Calculated properties

Crystal	Symmetry	Case	Method	Result
zinc nickel gallium oxide ZnNiGaO$_{4}$	#74	$\mathrm{Cd_{Zn}}$ defect, 1/4 substitution	r²SCAN	a-axis length 5.959 Å; cell length b 5.978 Å; lattice parameter c 8.110 Å; ⟨d⟩ from the doped site to its 4 NNs 2.101 Å; relative change in volume per atom 2.774 %
Ir2Co2PtAl5	P-1	-	r2SCAN+SOC	DOS within ~0.4 eV of E$_{F}$ 0.358 states/eV per atom